When the rock-salt ZrN(001) / fcc Rh(111) junction (listed from the bottom up, matched at 3:5 surface cells, strained by up to 1.2%, each crystal's close-packed rows turned from the last one's by 14°) is calculated with DFT-r2SCAN (remark: an idealized interface), the net charge per unit area of the bottom ZrN from Bader analysis is 5.2 e/nm² and the areal Bader charge density of the top Rh is -5.2 e/nm².